With DFT-r2SCAN, we obtain for a hafnium-for-silicon substitution (HfSi) in ZrSiO4 in I41/amd, tetragonal (remark: this charge state isn't settled) a μ_Hf in the PAW sphere at defect charge state q = +3 of -0.01 Bohr magnetons.